Calculated properties

crystal	system	method	remark	result
reaction Rh(acac)(cod)* → Rh(CH3C(O)CHC(CH2)O)(cod)* + H* on Rh(111) precovered with 11.4 Al per nm²	1.57 nm² cell, acac: acetylacetonate, cod: 1,5-cyclooctadiene	harmonic transition-state theory on r2SCAN+rVV10//rev-vdW-DF2	the same calculation in rev-vdW-DF2 missed its lab check on clean surfaces' barriers; a bond is so stretched that an adsorbate may be little more than its pieces; the layer has a lower arrangement that the search missed; the surface itself rearranges; the search may have missed a lower arrangement of the layer; the slab's lower magnetic state isn't used; may be too fast, as any rise to the separated fragments isn't counted	log₁₀ of the forward rate constant k$_{f}$ (s⁻¹) at 200 °C 0.5; log₁₀ of the forward rate constant k$_{f}$ (s⁻¹) at 300 °C 2.6; log₁₀ of the forward rate constant k$_{f}$ (s⁻¹) at 400 °C 4.1
dissociation of adsorbed C$_{2}$H$_{6}$ into adsorbed C$_{2}$H$_{5}$ and H on Mo/Si-terminated tetragonal MoSi$_{2}$(110)	-	harmonic transition-state theory on rev-vdW-DF2	this method missed its lab check on barriers	log₁₀ of the forward rate constant k$_{f}$ (s⁻¹) at 200 °C 3.5; log₁₀ of the forward rate constant k$_{f}$ (s⁻¹) at 300 °C 5.0; log₁₀ of the forward rate constant k$_{f}$ (s⁻¹) at 400 °C 6.1; log10 of the backward rate constant in site⁻¹ s⁻¹ at 300 °C and unit coverages 8.8; log10 γ at 300 °C, γ = reaction probability per gas-surface collision -6.7
the reaction CO2* → CO* + O* on Ir(211) precovered with 9.1 O per nm²	1.09 nm² cell	harmonic transition-state theory on optB88-vdW//rev-vdW-DF2	the same calculation in rev-vdW-DF2 missed its lab check on clean surfaces' barriers; the layer has a lower arrangement that the search missed; the layer rearranges into a higher form than its reference, and a lower one may exist; the search may have missed a lower arrangement of the layer	log₁₀ of the forward rate constant k$_{f}$ (s⁻¹) at 200 °C -3.2; log₁₀ of the forward rate constant k$_{f}$ (s⁻¹) at 300 °C -0.9; log₁₀ of the forward rate constant k$_{f}$ (s⁻¹) at 400 °C 0.7; log10 of the reactive uptake coefficient at 300 °C, excluding site blocking by the layer -12.4
splitting of surface-bound CH$_{3}$OH into surface-bound CH$_{3}$O and H on the molybdenum (110) surface already carrying 2.3 ethylcyclopentadienyl ligands per square nanometer	simulation cell of 1.75 nm² in the surface plane	harmonic transition-state theory on rev-vdW-DF2	this method missed its lab check on clean surfaces' barriers	log₁₀ of the forward rate constant k$_{f}$ (s⁻¹) at 200 °C 9.7; log₁₀ of the forward rate constant k$_{f}$ (s⁻¹) at 300 °C 10.2; log₁₀ of the forward rate constant k$_{f}$ (s⁻¹) at 400 °C 10.4; log10 of the backward rate constant in site⁻¹ s⁻¹ at 300 °C and unit coverages -1.9; log10 of the reactive uptake coefficient at 300 °C, excluding site blocking by the layer -1.8